[a mean-field microkinetic model on optB88-vdW//rev-vdW-DF2 (worse than guessing on published processes)] thermal ALD of CuAl2 on Al-terminated θ-CuAl2(001) from Cu(hfac)(vtms), then Al(CH3CH(CH2)CH3)3, doses: 10 Pa for 2 s then 100 Pa for 10 s, with 5 s purges, hfac: hexafluoroacetylacetonate, vtms: vinyltrimethylsilane, SiC5H12 (remark: this model missed its lab check; the model has no sink for the precursor's carbon, so any that stays limits growth; saturation is unsure, as dense layers rebuild the surface; the cycles deposit an excess of the co-reactant's metal, with solid C favoured; the co-reactant alone keeps depositing its own metal): net Cu growth per cycle (400 °C) = 0.0055 atoms/nm²
[a mean-field microkinetic model on rev-vdW-DF2 (worse than guessing on published processes)] Cu(P(CH3)3)Cp + NH3 thermal ALD process for Cu on Cu(111), doses: 10 Pa for 2 s then 100 Pa for 10 s, with 5 s purges (remark: this model missed its lab check; the precursor already loosens a ligand as it lands; the model has no sink for the precursor's carbon, so any that stays limits growth; no growth of Cu; that may be false, as this functional puts deposition too far uphill): net Cu growth per cycle (100 °C) = 0.00 atoms/nm²